Simulation summary

| compound | symmetry | system | functional | Bader effective charge of an individual Al atom at a distance of 3.7 Å from the defect center [e] | O Bader charge averaged over 3 atoms located 4.2 Å from the center of the defect [e] | O Bader charge averaged over 2 atoms located 5.0 Å from the center of the defect [e] |
|---|---|---|---|---|---|---|
| alpha-Al₂O₃ | R3̄c | In at the Al position, q = 0 | DFT (r2SCAN) | 2.51 | -1.67 | -1.68 |